Computed values

pristine (110) facet of GaP, reaction PH2C(CH3)3(g) → PHC(CH3)3* + H* (dissociative adsorption; PHC(CH3)3 goes to the Ga atom and H to the P atom) at two bonded surface atoms (bare Ga and bare P), 1.25 nm² supercell by r²SCAN+rVV10 (remark: its k-points omit Γ, so the gap may be too wide) -> calculated electronic gap of the thin slab model with its surface states prior to the reaction step 1.87 eV, calculated E_gap (thin slab, incl. surface states, TS) 1.91 eV, calculated post-reaction bandgap of the thin slab with surface states included and the products still adsorbed 1.80 eV
SiH4* → SiH3* + H*, Ni/Si-terminated NiSi(111), 1.3 iPr-amd nm⁻² precoverage, 1.54 nm² cell, iPr-amd: N,N'-diisopropylacetamidinate by rev-vdW-DF2 (remark: this method missed its lab check on clean surfaces' barriers; any barrier to entering the layer is left out; no saddle was found on the path) -> energy of the highest point on the proposed path relative to the gas-phase reactant -0.17 eV
diamond (C), substitutional Hf atom (Hf_C), charge -1, spin 1/2, about D2d symmetry, nucleus: C with 3 C at 1.49 Å and 1 Hf at 1.92 Å, 1.92 Å from the atom with the most spin, mean of 4 alike by r²SCAN on HSE06 geometries (remark: in a test radical the isotropic part was over 25% off the all-electron value) -> A_iso(¹³C) -7.42 MHz, b(¹³C) (where A∥ = a + 2b) -0.42 MHz
W at the coherent interface of Ir(111) with Ru(0001), one solute atom per 0.77 nm², matched at 1:1 surface cells, rotated by 0°, Ru strained by 0.5% and 0.5% by DFT-PBEsol (remark: the same calculation in r2SCAN missed its lab check; an idealized interface, with no sites tried inside the Ru; the conductor would break within itself first) -> Rice-Wang change in work of separation per solute atom, solute on the Ru fracture surface (negative if embrittling) 2.73 eV
the reaction Ru(cymene)(tmm)* → Ru(cyclo[C(CH(CH3)2)CHCHC(CH2)CHCH])(tmm)* + H* on Ru(0001) precovered with 7.5 CO per nm², 1.59 nm² cell, cymene: p-cymene, tmm: trimethylenemethane by rev-vdW-DF2 (remark: this method missed its lab check on clean surfaces' barriers; any barrier to entering the layer is left out) -> E_TS relative to the gas-phase reactant -1.33 eV
arsenic vacancy with an added fluorine atom near the interface of Al2O3 deposited on cation-terminated In0.5Ga0.5As(001), d = 4.9 Å into In0.5Ga0.5As, measured from interface 1 (Al2O3 on the upper, cation-terminated (001) face of In0.5Ga0.5As) by DFT-HSE06 (remark: one site in one model; includes a wider rearrangement of the stack; not checked against measurements) -> binding energy of F relative to a free F atom (positive if bound), charge state +2 before and after binding 5.56 eV, binding energy of F relative to a free F atom (positive if bound), charge state +1 before and after binding 4.30 eV, binding energy of F relative to a free F atom (positive if bound), charge state 0 before and after binding 4.99 eV, fluorine binding energy referenced to the free atom (Fermi energy at the In0.5Ga0.5As valence-band maximum, positive if favourable) 5.00 eV, energy released on binding a free F atom with the Fermi level in the middle of the In0.5Ga0.5As band gap 4.74 eV, F binding energy E_b (free-atom reference, positive if bound, E_F at the In0.5Ga0.5As CBM) 4.67 eV
amorphous In-Ga-Zn-O (In:Ga:Zn = 2:1:1), H atom (neighbours Zn at 1.80 Å (which has 4 O), In at 1.98 Å (5 O), Zn at 2.07 Å (4 O), Zn at 2.17 Å (3 O); nearest O at 2.40 and 2.47 Å) at an O vacancy holding one H (charge -1; as H on metal; the missing O was bonded to 1 Ga and 2 Zn; nearest metals Zn at 1.6 Å, Ga at 1.6 Å, Zn at 2.6 Å, Zn at 2.7 Å and Zn at 3.4 Å) by LAK on r²SCAN geometries (remark: such values missed their lab check, which had only other elements; a learned potential made the glass; it may ionize in a larger cell; metals trap two of the electrons, and in HSE06 such forms are almost never as stable as charge +1) -> NQCC C_Q for ²H -0.026 MHz, quadrupole asymmetry parameter η 0.11
GaN(0001) at 3 F per 4 top-layer Ga, in which 1.9 N atoms per nm² have each been replaced by 3 F, reaction N(surface) + 3/2 F2(g) → 3 F(surface) + 1/2 N2(g), 1.05 nm² surface cell by HSE06//r²SCAN+rVV10 (remark: not checked against measurements; the polar slab has an unscreened field) -> ΔE_r averaged over coverage from 0 to this value -9.73 eV
Cd single atom on pristine 1T-phase HfS2 monolayer, free-standing, adatom at its binding site by r²SCAN+rVV10 -> net atomic charge of Cd from Bader analysis 0.18 e, Hirshfeld-partitioned spin magnetization on Cd 0.00 Bohr magnetons, total magnetization 0.0 Bohr magnetons, shortest Cd-S distance 3.28 Å
amorphous In-Ga-Zn-O (In:Ga:Zn = 3:1:2), In atom (bonded to 5 O; to 6 O without the defect; 3.93 Å from the defect) at an O vacancy holding two H (charge +2; as one H on metal and a hydroxyl; the missing O was bonded to 1 In and 2 Zn; nearest metals Zn at 1.9 Å, Zn at 2.0 Å, In at 2.1 Å, In at 3.3 Å and Ga at 3.4 Å) by LAK on r²SCAN geometries (remark: such values missed their lab check, which had only other elements; a learned potential made the glass) -> nuclear quadrupole interaction constant C_Q(¹¹⁵In) 264 MHz
perovskite BaZrO3 with 1 Y for Zr and 1 Ta for Zr in 8 formula units, lowest arrangement found, stress-free, space group P4/m, pseudocubic axes a ≤ b ≤ c, single domain at 0 K and fixed strain by DFT-PBEsol (remark: not checked against measurements) -> differential permittivity along b averaged over fields from −1 to +1 MV/cm 73.3, change in polarization along b on applying 1 MV/cm 6.40 μC/cm2, W_st (1 MV/cm, E ∥ b) 3.01 J/cm³
C adatom on Ir(110) by transition-state theory on PBEsol (remark: the same calculation in r2SCAN+rVV10 missed its lab check on barriers) -> jump rate per path along the easiest diffusion direction at 25 °C 0.021 s⁻¹, jump rate per path along the easiest diffusion direction at 100 °C 20 s⁻¹, jump rate per path along the easiest diffusion direction at 250 °C 48000 s⁻¹, jump rate per path along the easiest diffusion direction at 400 °C 3.7e+06 s⁻¹